Computed values

According to SevenNet-l3i5 (machine-learned potential), platinum indium arsenide (Pt5InAs) in P4/mmm has a formation energy of -0.36 eV/atom.
At the DFT-PBEsol level, GeBi2SeTe3 in Imm2 shows a formation energy of -0.10 eV/atom.
According to WC, lutetium gallium oxide (LuGaO3) in P63cm (remark: doubtful: it includes the strain energy of another functional's geometry) has a formation energy of -2.76 eV/atom.
At the PBEsol+D3(BJ) level, GaIn2B3Sb6 in P3m1 (remark: doubtful: it includes the strain energy of another functional's geometry) shows a formation energy of 0.43 eV/atom.
At the r2SCAN+SOC level, β-NaFeO2-type ZnGeN2 (remark: doubtful: it includes the strain energy of another functional's geometry) shows a formation energy of -0.33 eV/atom.
At the AM05 level, La6CdInC2 in P4/mmm shows a formation energy of -0.22 eV/atom.
At the WC level, CuGaOSe in R3m shows a formation energy of -0.61 eV/atom.
According to MACE-MPA-0 (machine-learned potential), aluminum tantalum oxide (AlTaO4) in P-1 (P-1 configuration, 71% heteroatomic pairs) has a formation energy of -3.10 eV/atom.